Within harmonic transition-state theory on r2SCAN+rVV10//rev-vdW-DF2, scission of surface-bound CH<sub>3</sub>C into surface-bound CH<sub>3</sub> and a carbon adatom on the Al/Co termination of CoAl(110) (remark: the same calculation in rev-vdW-DF2 missed its lab check on barriers; a lower minimum than the products' lies just after the saddle; the slab's lower magnetic state isn't used) is found to have a log10 of the reverse rate coefficient in s⁻¹ per surface site at 300 °C, for unit coverages of the reacting species of 3.2. Within PBEsol (partly with r2SCAN force constants) + T-matrix and Boltzmann transport, C<sub>O</sub> in monoclinic hafnium oxide (threefold-coordinated O site, -2 charge state, free-carrier scattering neglected, defect concentration 1×10²⁰ cm⁻³, T = 300 K, RTA) (remark: the same calculation in r2SCAN missed its lab check on dopants that give free carriers; the defect's scattering is probably a little low; the host's anharmonic force constants fit less well than usual) is found to have a ν at 50% cumulative κ<sub>L</sub> of 2.1 THz and a phonon mean free path at 50% cumulative thermal conductivity of 38 nm. HNMe2 adsorbed on bare GaAs(110) (adsorbed as the whole molecule, 0.74 per square nanometre) was studied in r2SCAN+rVV10, where its sum of the net atomic Bader charges over the adsorbate equals 0.10 e and its E<sub>vac</sub>(after adsorption) − E<sub>vac</sub>(before adsorption) equals -0.70 eV. wz-AlN:Sr,Ge with 12.5% Sr and 12.5% Ge as percentages of all cation sites (stress-free, Al<sub>36</sub>Sr<sub>6</sub>Ge<sub>6</sub>N<sub>48</sub> SQS supercell, one configuration) was studied in LDA (remark: the same calculation in r2SCAN+rVV10 missed its lab check), where its thickness-extensional coupling factor squared, k_t² equals 5.3 %. Within transition-state theory on r2SCAN+rVV10 (no better than guessing on published processes), the initial uptake of tricarbonyl(trimethylenemethane)ruthenium after the inhibitor N,N-dimethylaniline (100 Pa; a full layer wherever it stays) on clean (0001) surface of ruthenium in comparison with amorphous SiO<sub>2</sub> bearing 4.1 OH per square nanometer (precursor partial pressure 10 Pa) (remark: this method missed its lab check on sticking probabilities; first steps on ideal surfaces, not a film's selectivity; one patch of a glass that a learned potential made; the reference surface relaxed to a lower form; the slab has a lower form; this approach missed its lab check on selectivity; uptake on Ru(0001) is rough) is found to have an orders of magnitude by which uptake on Ru(0001) is faster than on SiO<sub>2</sub> at 150 °C of -5.0. the process TaF<sub>3</sub>Cl<sub>2</sub>(g) + e⁻ → TaF<sub>3</sub>Cl(g) + Cl⁺(g) + 2e⁻ was studied in r2SCAN-D4//ωB97X-D3(BJ) (remark: not checked against measurements), where its 0 K thermochemical threshold energy equals 17.32 eV. the α-PbO<sub>2</sub> form of TiO<sub>2</sub> co-doped on the Ti sublattice with 1 Sc and 1 V per 8 formula units (most stable configuration found, fully relaxed cell) was studied in LDA (remark: the same calculation in r2SCAN+rVV10 missed its lab check; these methods wrongly put other TiO2 phases below rutile; the α-PbO2-type cell's phonons weren't tested), where its ΔE<sub>tot</sub> w.r.t. the rutile-type phase equals -41.7 meV per formula unit. the reaction WO<sub>2</sub>(OH)<sub>2</sub>(g) + e⁻ → WO<sub>2</sub>(OH)⁻(g) + OH(g) was studied in ωB97M-V//ωB97X-D3(BJ) (remark: not checked against measurements), where its 0 K thermochemical threshold energy equals 2.87 eV.